Calculated properties

r2SCAN+rVV10 run on C7H10O4S2 (space group #9) finished: electron mass (along a) = 3.0 m_e, electron mass (along b) = 6.6 m_e, electron mass (normal to the ab plane) = 25 m_e
DFT (r2SCAN) run on Cd2Ru2O7 (space group #227) finished: mean Bader charge (Cd) = 1.37 e, mean Bader charge (Ru) = 2.18 e, mean Bader charge (O) = -1.01 e
DFT (r2SCAN) run on YHf2Zn9 (space group R-3m) finished: elastic constant (C11) = 184 GPa, elastic constant (C12) = 66.2 GPa, elastic constant (C13) = 70.7 GPa, elastic constant (C33) = 181 GPa, elastic constant (C44) = 66.9 GPa, elastic constant (C14) = -3.0 GPa
r2SCAN+rVV10 run on K2BaI4 (space group C2/m) finished: electrons per atom (filled shells, K 3p) = 6.0, band centre from the valence band top (filled shells, K 3p) = -12.56 eV, electrons per atom (filled shells, Ba 5p) = 6.0, band centre from the valence band top (filled shells, Ba 5p) = -12.12 eV, electrons per atom (filled shells, I 5p) = 5.8, band centre from the valence band top (filled shells, I 5p) = -0.84 eV
r2SCAN+rVV10 run on plutonium triiodide (space group #148) finished: largest spin moment within a sphere = 4.92 μB
hybrid DFT (HSE06) run on C24H32Cl2N8O2Pt (space group #2) finished: theoretical least direct gap = 3.58 eV, theoretical band gap with spin-orbit coupling = 3.40 eV, theoretical least direct gap with spin-orbit coupling = 3.46 eV
r2SCAN+U+rVV10 run on TiH2Br3 (space group #194) finished: electron density of states mass = 13 m_e, effective density of conduction states at 300 K = 1.2e+21 per cm³, distance to the next conduction band of its spin = 0.00 eV, hole mass = 2.6 m_e, hole density of states mass = 5.2 m_e, effective density of valence states at 300 K = 2.9e+20 per cm³
hybrid DFT (HSE06) run on LiMgCoF6 (space group #102) finished: theoretical least direct gap = 4.29 eV
DFT (r2SCAN) run on Ca2Cu3Ga2 (space group #12) finished: resistivity times mean free path along worst axis = 37.0 ×10⁻¹⁶ Ω m²
DFT (r2SCAN) run on Ba2BiSbO6 (space group Fm-3m) finished: elastic constant (C11) = 260 GPa, elastic constant (C12) = 71.7 GPa, elastic constant (C44) = 51.1 GPa
r2SCAN+rVV10 run on C19H16F4O (space group #2) finished: formation energy = -0.23 eV/atom
DFT (r2SCAN) run on KYCdCl6 (space group #163) finished: r2SCAN gap without the coupling = 4.98 eV